Simulation summary

| crystal | space group | case | theory | remark | result |
|---|---|---|---|---|---|
| NaScF₄ | R3̄m, #166 | +0.8% uniaxial strain along [0001] | GGA-PBE | - | strain energy Es 0.039 meV atom⁻¹; σ_uniaxial (tensile > 0) 0.547 GPa |
| Ni₇PtSi₈ | Cm, #8 | -3% uniaxial strain along [010] | GGA-PBE | doubtful | strain energy Es 2.755 meV atom⁻¹ |
| AlBNP | P3m1, #156 | -1% biaxial strain in the (0001) plane | LDA | - | strain energy Es 3.204 meV atom⁻¹; mean in-plane stress σ∥ (positive = tensile) -4.685 GPa |
| GaCuI₄ | I4̄, #82 | +2.25% biaxial strain in the (001) plane, other dimensions held | GGA-PBE | - | strain energy Es 1.413 meV atom⁻¹; mean in-plane stress σ∥ (positive = tensile) 0.186 GPa |
| Pb₃CaI₈ | - | sheet, +0.75% biaxial strain in its plane | r²SCAN+rVV10 | - | strain energy Es 0.463 meV atom⁻¹; mean in-plane 2D stress (positive = tensile) 0.163 N/m |
| Zr2CoNiIn | Cmmm | +1.5% biaxial strain in the (001) plane | PET-OMat-S (machine-learned potential) | - | strain energy Es 3.885 meV atom⁻¹; mean in-plane stress σ∥ (positive = tensile) 2.426 GPa |
| TiWO5 | Amm2 | +1.2% biaxial strain in the (001) plane | r²SCAN | - | strain energy Es 5.968 meV atom⁻¹; mean in-plane stress σ∥ (positive = tensile) 6.301 GPa |
| ordered NbAs₀.₅P₀.₅ | Pc, #7 | -2.25% biaxial strain in the (001) plane, other dimensions held | PET-OMat-S (machine-learned potential) | - | strain energy Es 24.46 meV atom⁻¹; mean in-plane stress σ∥ (positive = tensile) -10.83 GPa |
| Ba2SrCaTi4O12 | I4/mmm | -2% biaxial strain in the (110) plane | PET-OMat-S (machine-learned potential) | - | strain energy Es 10.41 meV atom⁻¹; mean in-plane stress σ∥ (positive = tensile) -6.894 GPa |
| NbTaO₅ | Pm, #6 | -1.6% biaxial strain in the (001) plane | PET-OMAD-S (machine-learned potential) | - | strain energy Es 7.784 meV atom⁻¹; mean in-plane stress σ∥ (positive = tensile) -5.321 GPa |
| YIn₂ScN₄ | P3m1, #156 | -3% biaxial strain in the (11-20) plane | GGA-PBEsol | - | strain energy Es 10.70 meV atom⁻¹; mean in-plane stress σ∥ (positive = tensile) -3.232 GPa |
| Ag₃Pd | I4/mmm, #139 | +3% uniaxial strain along [001], other dimensions held | EAM (force field) | - | strain energy Es 5.522 meV atom⁻¹; σ_uniaxial (tensile > 0) 3.473 GPa |
| ordered Ga₀.₅Al₀.₅P | R3m, #160 | -3% uniaxial strain along [1-100] | GFN1-xTB (tight binding) | - | strain energy Es 6.434 meV atom⁻¹; σ_uniaxial (tensile > 0) -3.126 GPa |
| ZrTi3Si4 | Pm | -3% biaxial strain in the (001) plane, other dimensions held | PET-OMat-S (machine-learned potential) | - | strain energy Es 32.67 meV atom⁻¹; mean in-plane stress σ∥ (positive = tensile) -11.90 GPa |
| w-BN | P6₃mc, #186 | -1.5% biaxial strain in the (0001) plane | GFN1-xTB (tight binding) | - | strain energy Es 9.149 meV atom⁻¹; mean in-plane stress σ∥ (positive = tensile) -17.07 GPa |
| ordered Sc₀.₇₅Al₀.₂₅N | Pm, #6 | -3% biaxial strain in the (010) plane, other dimensions held | GGA-PBE | doubtful | strain energy Es 26.54 meV atom⁻¹ |